First-principles data

1. In2Pd3Ce [Pnma, #62]: r2SCAN bulk modulus B 103 GPa
2. LaCO [C2/m]: r2SCAN bulk modulus B 93 GPa
3. B2 GaCo [Pm-3m, #221]: r2SCAN bulk modulus B 186 GPa
4. α-dysprosium(III) sulfide: r2SCAN bulk modulus B 87 GPa
5. Al2Te2Se [Imm2]: r2SCAN+rVV10 bulk modulus B 30 GPa
6. GaBe2Ru2 [I4/mmm, #139]: r2SCAN bulk modulus B 207 GPa
7. B8O [Cm, #8]: r2SCAN+rVV10 bulk modulus B 218 GPa
8. In3Se2 [R-3m, #166]: r2SCAN+rVV10 bulk modulus B 41 GPa
9. PtSr4 [Cmce, #64]: r2SCAN bulk modulus B 17 GPa
10. Ge2Te3 [R-3m]: r2SCAN+rVV10 bulk modulus B 34 GPa
11. Cu2CoO3 [Pmmn]: r2SCAN bulk modulus B 117 GPa
12. AlPd2Sr [Pnma, #62]: r2SCAN bulk modulus B 76 GPa
13. BiSc2Te [P-6m2, #187]: r2SCAN+rVV10 bulk modulus B 67 GPa
14. CdAg2SiTe3S [Cm, #8]: r2SCAN bulk modulus B 46 GPa
15. Ta3YN6 [P21/m, #11]: LDA bulk modulus B 273 GPa
16. InAuSc [P-62c, #190]: r2SCAN bulk modulus B 104 GPa
17. SnY4S2 [Cmcm, #63]: r2SCAN bulk modulus B 78 GPa
18. zinc blende ZnPo: r2SCAN bulk modulus B 42 GPa
19. AgCaAsO4 [Pnma, #62]: r2SCAN bulk modulus B 82 GPa
20. Sc8Te [I4/mmm, #139]: r2SCAN+rVV10 bulk modulus B 60 GPa
21. ScRhGe [Pnma]: r2SCAN bulk modulus B 147 GPa
22. Al2VO4 [Imma]: r2SCAN+U bulk modulus B 216 GPa
23. MnCs2S2 [Ibam, #72]: r2SCAN+rVV10 bulk modulus B 25 GPa
24. Pr24Mg7Mo [P4/mmm]: PBEsol bulk modulus B 38 GPa